Simulation summary

* Si (silicon) (space group Fd-3m), Al_i at the Lomer dislocation, Burgers vector 1/2⟨110⟩, line along ⟨110⟩, glide plane (001), core structure: 5/7 ring, one defect per 15.4 Å of line: dielectric-dependent r2SCAN hybrid on r2SCAN geometries (remark: the same calculation in r2SCAN missed its lab check; the crystal between the cell's cores is strongly sheared) binding energy to the dislocation (positive if they attract, Fermi level at mid-gap, charge -1 at the core and +1 in the bulk) 1.54 eV